Computed values

Rb2Cd2OSe2(010) surface (C2/m), 10.6 Å film by r²SCAN+D4 => calculated bandgap 1.96 eV
GeSi5C2(11-20) surface (P3m1), 8.4 Å film by HSEsol => calculated bandgap 0.33 eV
AgZnInTe3(010) surface (Cm), 8.9 Å film by DFT-HSE06 => calculated bandgap 2.03 eV
Zr2MoB6(10-10) surface (P6/mmm), 9.3 Å film by DFT-r2SCAN => calculated bandgap 0.00 eV
Ti2Ta, (10-11)-oriented film, about 9 Å thick, with Hf for the outermost Ti by DFT-HSE06 => calculated bandgap 0.00 eV
TaPtZn2(110) surface (P4mm), 6.0 Å film by DFT-HSE06 => calculated bandgap 0.00 eV
Sc4Pt2AgZn(11-20) surface (R-3m), 11.6 Å film by DFT-PBEsol => calculated bandgap 0.00 eV
NiSbO2(010) surface (C2221), 8.4 Å film by DFT-HSE06 => calculated bandgap 0.00 eV
Sc3Rh2In3 (P-62m) by HISS => calculated bandgap 0.00 eV
CrCo5Ga4 (P4/mmm), (101) surface, 8.3 Å film by DFT-PBEsol => calculated bandgap 0.00 eV
PtAu (P4/mmm) by DFT-PBEsol => calculated bandgap 0.00 eV; vs measured: Au0.5Pt0.5 (alloy): band gap = 0 eV (metallic, no gap)
Ca5Ag4Zn(110) surface (P4/mmm), 10.3 Å film by SOGGA => calculated bandgap 0.00 eV